{"formula": "NaMnSe2", "sg": "I-4m2", "xc": "SCAN+rVV10", "electronic density of states near the Fermi level (within about 0.2 eV) [states/eV per atom]": 0.344, "mean Fermi velocity ⟨vF⟩ [10⁵ m/s]": 4.119, "spin polarization near the Fermi level [%]": 99.98, "maximum local spin moment [μ_B]": 4.024}
{"formula": "tetragonal AuZnSr₄", "sg": "P4/mmm, #123", "xc": "PBEsol+SOC", "electronic density of states near the Fermi level (within about 0.2 eV) [states/eV per atom]": 1.263}
{"formula": "cubic Cu₄YMg", "sg": "F4̄3m, #216", "xc": "rSCAN", "electronic density of states near the Fermi level (within about 0.2 eV) [states/eV per atom]": 0.408}
{"formula": "rhombohedral W₃V₂Hf₂", "sg": "R3̄m, #166", "case": "cell parameters taken from Ti₂V₂W₃", "xc": "DFT (r2SCAN)", "electronic density of states near the Fermi level (within about 0.2 eV) [states/eV per atom]": 1.055}